Simulation summary

Bi2S2ICl [Pmm2]; r²SCAN+rVV10; hole density of states mass 1.3 m_e; effective density of valence states at 300 K 3.7e+19 per cm³; distance to the next valence band 0.45 eV
Cu3(SeO3)2I2 [No. 12]; r²SCAN+rVV10; hole density of states mass 2.6 m_e; effective density of valence states at 300 K 1.1e+20 per cm³; distance to the next valence band of its spin 0.02 eV